DFT results

With GGA-PBEsol, we obtain for the band of the Si-O stretch of OH bonded to Si (one mode per cell) at the reacting site before the step O-HfCl(OH)2* + H2O → O-Hf(OH)3* + HCl (earlier: HfCl4 binds at O-H and loses Cl as HCl, then H2O replaces the grafted group's Cl with OH, releasing HCl (twice)) on α-cristobalite SiO2(101) with 4.9 single silanols per nm² (1.6 nm² cell) (remark: not checked against measurements) an out-of-plane IR intensity per cell of 40 km/mol.